the gas-phase dissociative electron attachment e⁻ + AsH2(iPr) → AsH(iPr)⁻ + H by CCSD(T)//ωB97X-D3(BJ) (remark: not checked against measurements) -> reaction threshold energy from thermochemistry at 0 K 2.01 eV
the gas-phase dissociative ionization e⁻ + Ti(CH2SiMe3)Cl3 → TiCl3⁺ + CH2SiMe3 + 2 e⁻ by r2SCAN-D4//ωB97X-D3(BJ) (remark: not checked against measurements) -> reaction threshold energy from thermochemistry at 0 K 11.13 eV
electron-induced dipolar dissociation of gaseous NCl3 into Cl⁻ and NCl2⁺ by B2GP-PLYP-D3(BJ)//ωB97X-D3(BJ) (remark: not checked against measurements) -> reaction threshold energy from thermochemistry at 0 K 7.87 eV
gas-phase dissociative electron attachment e⁻ + SbH2Me → SbH2⁻ + CH3 by r2SCAN-D4//ωB97X-D3(BJ) (remark: not checked against measurements) -> reaction threshold energy from thermochemistry at 0 K 0.90 eV
electron-induced loss of a singly charged fluorine cation from gas-phase NbF4(NCO) leaving neutral NbF3(NCO) and 2 free electrons by ωB97M-V//ωB97X-D3(BJ) (remark: not checked against measurements) -> reaction threshold energy from thermochemistry at 0 K 22.55 eV
the gas-phase dissociative electron attachment e⁻ + BCl(NMe2) → BCl⁻ + NMe2 by ωB97M-V//ωB97X-D3(BJ) (remark: not checked against measurements) -> reaction threshold energy from thermochemistry at 0 K 3.69 eV
gas-phase ion-pair formation e⁻ + C6F5 → C6F4⁺ (SMILES Fc1c#cc(F)c(F)c1F) + F⁻ + e⁻, parent molecule: pentafluorophenyl radical by ωB97M-V//ωB97X-D3(BJ) (remark: not checked against measurements) -> reaction threshold energy from thermochemistry at 0 K 10.34 eV
H⁻ formation from gaseous CF3SO3H by electron-induced ion-pair dissociation, leaving a rearranged CF3SO3⁺ fragment, parent molecule: trifluoromethanesulfonic acid by CCSD(T)//ωB97X-D3(BJ) (remark: not checked against measurements) -> reaction threshold energy from thermochemistry at 0 K 12.45 eV
gas-phase dissociative ionization e⁻ + Al(CH2Ph)Cl2 → Al(CH2Ph)Cl + Cl⁺ + 2 e⁻ by ωB97M-V//ωB97X-D3(BJ) (remark: not checked against measurements) -> reaction threshold energy from thermochemistry at 0 K 18.12 eV
gas-phase dissociative ionization e⁻ + ZnEt(iPr) → Zn(iPr) + C2H5⁺ + 2 e⁻ by ωB97M-V//ωB97X-D3(BJ) (remark: not checked against measurements) -> reaction threshold energy from thermochemistry at 0 K 10.73 eV
reaction WCl3(OH)(g) + e⁻ → WCl3⁻(g) + OH(g) by B2GP-PLYP-D3(BJ)//ωB97X-D3(BJ) (remark: not checked against measurements) -> reaction threshold energy from thermochemistry at 0 K 2.49 eV
the gas-phase dissociative ionization e⁻ + VO(OiPr)3 → VO(OiPr)2⁺ + OiPr + 2 e⁻ by PBE0-D3(BJ)//ωB97X-D3(BJ) (remark: not checked against measurements) -> reaction threshold energy from thermochemistry at 0 K 11.38 eV
dissociative attachment process e + MoH2F → H⁻ + MoHF in the gas phase by ωB97M-V//ωB97X-D3(BJ) (remark: not checked against measurements) -> reaction threshold energy from thermochemistry at 0 K 1.82 eV
dissociative electron ionisation of an isolated SnF2 molecule into SnF⁺, atomic fluorine and 2 outgoing electrons by PBE0-D3(BJ)//ωB97X-D3(BJ) (remark: not checked against measurements) -> reaction threshold energy from thermochemistry at 0 K 12.38 eV
gas-phase dissociative electron attachment e⁻ + TeH(vinyl) → Te(vinyl) + H⁻ by B2GP-PLYP-D3(BJ)//ωB97X-D3(BJ) (remark: not checked against measurements) -> reaction threshold energy from thermochemistry at 0 K 2.07 eV
gas-phase ion-pair formation e⁻ + SiH2(NHMe2) → SiH(NHMe2)⁺ + H⁻ + e⁻ by PBE0-D3(BJ)//ωB97X-D3(BJ) (remark: not checked against measurements) -> reaction threshold energy from thermochemistry at 0 K 8.76 eV
dissociative electron ionisation of an isolated FCN molecule into CN⁺, atomic fluorine and 2 outgoing electrons, parent molecule: cyanogen fluoride by PBE0-D3(BJ)//ωB97X-D3(BJ) -> reaction threshold energy from thermochemistry at 0 K 19.32 eV
electron-induced dipolar dissociation of gaseous BHI2 into I⁻ and BHI⁺ by CCSD(T)//ωB97X-D3(BJ) (remark: not checked against measurements) -> reaction threshold energy from thermochemistry at 0 K 7.77 eV
dissociative ionization of gaseous CH2CHO by electron impact to give rearranged CHCHO⁺, neutral H and 2 outgoing electrons, parent molecule: vinoxy radical by CCSD(T)//ωB97X-D3(BJ) (remark: not checked against measurements) -> reaction threshold energy from thermochemistry at 0 K 11.08 eV
gas-phase negative ion formation via e⁻ + CHI2 → CHI⁻ + I by r2SCAN-D4//ωB97X-D3(BJ) (remark: not checked against measurements) -> reaction threshold energy from thermochemistry at 0 K 0.81 eV
gas-phase dissociative electron attachment e⁻ + GeHMe2Cl → GeHMe2 + Cl⁻ by B2GP-PLYP-D3(BJ)//ωB97X-D3(BJ) (remark: not checked against measurements) -> reaction threshold energy from thermochemistry at 0 K 0.85 eV
electron-induced dipolar dissociation of gaseous GeHF2 into F⁻ and GeHF⁺ by r2SCAN-D4//ωB97X-D3(BJ) (remark: not checked against measurements) -> reaction threshold energy from thermochemistry at 0 K 10.37 eV
dissociative attachment process e + SeCl3 → Cl⁻ + SeCl2 in the gas phase by ωB97M-V//ωB97X-D3(BJ) (remark: not checked against measurements) -> reaction threshold energy from thermochemistry at 0 K -2.57 eV
dissociative electron ionisation of an isolated InF2I molecule into InFI⁺, atomic fluorine and 2 outgoing electrons by CCSD(T)//ωB97X-D3(BJ) (remark: not checked against measurements) -> reaction threshold energy from thermochemistry at 0 K 12.51 eV
gas-phase dissociative ionization e⁻ + Mn(MeCp)(CO)3 → Mn(CO)3⁺ + MeCp + 2 e⁻ by ωB97M-V//ωB97X-D3(BJ) (remark: the double hybrid and the other functionals disagree) -> reaction threshold energy from thermochemistry at 0 K 10.88 eV
electron-impact ion-pair formation from gas-phase NbF4(NCO) yielding NbF4⁺ and NCO⁻ by B2GP-PLYP-D3(BJ)//ωB97X-D3(BJ) (remark: not checked against measurements) -> reaction threshold energy from thermochemistry at 0 K 8.58 eV
the gas-phase ion-pair formation e⁻ + CF3CH2OH → CF2CH2OH⁺ + F⁻ + e⁻, parent molecule: 2,2,2-trifluoroethanol by ωB97M-V//ωB97X-D3(BJ) (remark: not checked against measurements) -> reaction threshold energy from thermochemistry at 0 K 9.87 eV
the gas-phase ion-pair formation e⁻ + SiCl(NH2)2 → Si(NH2)2⁺ + Cl⁻ + e⁻ by PBE0-D3(BJ)//ωB97X-D3(BJ) (remark: not checked against measurements) -> reaction threshold energy from thermochemistry at 0 K 7.48 eV
reaction IrI(CO)2(g) + e⁻ → IrI(CO)⁻(g) + CO(g) by ωB97M-V//ωB97X-D3(BJ) (remark: not checked against measurements) -> reaction threshold energy from thermochemistry at 0 K -1.03 eV
dissociative attachment process e + GeFCl → Cl⁻ + GeF in the gas phase by B2GP-PLYP-D3(BJ)//ωB97X-D3(BJ) (remark: not checked against measurements) -> reaction threshold energy from thermochemistry at 0 K 0.68 eV
gas-phase ion-pair formation e⁻ + InMe2(nPr) → InMe2⁻ + nPr⁺ (rearranged) + e⁻ by PBE0-D3(BJ)//ωB97X-D3(BJ) (remark: not checked against measurements) -> reaction threshold energy from thermochemistry at 0 K 8.44 eV
electron-induced loss of a singly charged fluorine cation from gas-phase RuF2(CO) leaving neutral RuF(CO) and 2 free electrons by r2SCAN-D4//ωB97X-D3(BJ) (remark: not checked against measurements) -> reaction threshold energy from thermochemistry at 0 K 21.99 eV